BeZnTe₂ (space group P3m1, #156)
functional: optPBE-vdW
remark: without LO-TO splitting
ω_max(Γ): 438 cm⁻¹

FrRbAg₂Te₂ (space group P3̄m1, #164), at p = 3 GPa
functional: PBEsol
remark: without LO-TO splitting
ω_max(Γ): 161 cm⁻¹

Hg₃Cd₅S₅Se₃ (space group P3m1, #156)
functional: PET-MAD-S 1.6 (machine-learned potential)
remark: without LO-TO splitting
ω_max(Γ): 282 cm⁻¹

Sr2CrNbO6 (space group C2/m), at 4 GPa
functional: HSE06
remark: not the ground state; without LO-TO splitting
ω_max(Γ): 879 cm⁻¹

NaBaLaBr₆ (space group P3, #143)
functional: PBEsol
remark: without LO-TO splitting
ω_max(Γ): 142 cm⁻¹

ScTiPd₄Al₂ (space group P4/mmm, #123)
functional: HSE06
remark: without LO-TO splitting
ω_max(Γ): 297 cm⁻¹

germanium carbide (space group R3m, #160)
functional: PBEsol
remark: without LO-TO splitting
ω_max(Γ): 774 cm⁻¹

PtN₂O₂ (space group R3̄m, #166), at p = 2 GPa
functional: rev-vdW-DF2
remark: without LO-TO splitting
ω_max(Γ): 2341 cm⁻¹

Mg2V2O7 (space group C2/m)
functional: r2SCAN+D3(BJ)
remark: without LO-TO splitting
ω_max(Γ): 938 cm⁻¹

SiSb2S4 (space group R-3m)
functional: rev-vdW-DF2
remark: without LO-TO splitting
ω_max(Γ): 295 cm⁻¹

titanium(IV) telluride (space group P6₃/mmc, #194)
functional: rVV10
remark: without LO-TO splitting
ω_max(Γ): 255 cm⁻¹

BaSrBi₂O₂Te₃ (space group Cm, #8), constrained to the BaSrBi₂O₂Se₃ lattice
functional: MACE-MPA-0 (machine-learned potential)
remark: without LO-TO splitting
ω_max(Γ): 531 cm⁻¹